{"formula": "MgAu₁₂In₃", "sg": "No. 123", "xc": "r2SCAN", "⟨q_Bader⟩(Mg) [e]": 1.65, "⟨q_Bader⟩(Au) [e]": -0.36, "⟨q_Bader⟩(In) [e]": 0.90}
{"formula": "EuScAs", "sg": "No. 139", "xc": "r2SCAN", "mean energy of the filled arsenic 4s states measured from the Fermi level [eV]": -11.06, "n(As 4p) per atom summed over filled states": 3.9, "mean energy of the filled arsenic 4p states measured from the Fermi level [eV]": -3.06}